Calculations on MoO2Cl2 adsorbed on a full inhibitor layer of pivalic acid (bound by tBuCOOH + OH* → C5H9O2* + H2O; 2.8 per nm²) on OH-terminated amorphous SiO2 (4.1 OH nm⁻²) (cell footprint 1.45 nm²) with transition-state theory on ωB97M-V//r²SCAN+rVV10 (remark: not checked against measurements; one patch of a glass that a learned potential made; the slab has a lower form; with estimated vibrations) yield an activation energy of non-dissociative desorption at 400 °C (Arrhenius) of 0.70 eV, a lg(k_des/s⁻¹), molecular desorption, T = 250 °C of 11.0 and a lg(k_des/s⁻¹), molecular desorption, T = 400 °C of 12.5.
With transition-state theory on r²SCAN+rVV10, we obtain for MoO2Cl2 adsorbed on a full inhibitor layer of dichlorodimethylsilane (bound by SiMe2Cl2 → SiC2H6* + 2 Cl*; 2.0 per nm²) on bare (110) face of tungsten (cell footprint 1.48 nm²) (remark: not checked against measurements; the inhibitors move aside, over an unknown barrier; with estimated vibrations) an activation energy of non-dissociative desorption at 400 °C (Arrhenius) of 2.99 eV, a log10 of the desorption prefactor of the molecularly adsorbed species in s⁻¹ at 400 °C of 18.0, a lg(k_des/s⁻¹), molecular desorption, T = 250 °C of -10.8, a lg(k_des/s⁻¹), molecular desorption, T = 400 °C of -4.4 and a lg(k_des/s⁻¹), molecular desorption, T = 550 °C of -0.3.
Calculations on aniline adsorbed on a-HfO2 with 6.7 F/nm² (cell footprint 1.19 nm²) with transition-state theory on HSE06-D3(BJ)//r²SCAN+rVV10 (remark: not checked against measurements; includes a rearrangement of the surface; one patch of a glass that a learned potential made; the slab has a lower form) yield an activation energy of non-dissociative desorption at 250 °C (Arrhenius) of 1.49 eV, a lg(k_des/s⁻¹), molecular desorption, T = 150 °C of -0.3, a lg(k_des/s⁻¹), molecular desorption, T = 250 °C of 3.1, a lg(k_des/s⁻¹), molecular desorption, T = 350 °C of 5.4 and a lg(k_des/s⁻¹), molecular desorption, T = 450 °C of 7.1.
Calculations on tricarbonyl(cycloheptatriene)molybdenum adsorbed on a full inhibitor layer of acetic acid (bound by AcOH + OH* → C2H3O2* + H2O; 5.4 per nm²), less one molecule per cell, on amorphous Al2O3 with 7.2 OH per nm² (1.11 nm² cell) with transition-state theory on ωB97M-V//r²SCAN+rVV10 (remark: not checked against measurements; one patch of a glass that a learned potential made; the reference layer relaxed to a lower form; the slab has a lower form; with estimated vibrations) yield an activation energy of non-dissociative desorption at 250 °C (Arrhenius) of 0.86 eV, a lg(k_des/s⁻¹), molecular desorption, T = 150 °C of 7.7, a lg(k_des/s⁻¹), molecular desorption, T = 250 °C of 9.6 and a lg(k_des/s⁻¹), molecular desorption, T = 350 °C of 11.0.